## ordered Ge₀.₅Si₀.₅O₂ in No. 186
MACE-MPA-0 (machine-learned potential) results
energy of formation: -2.32 eV per atom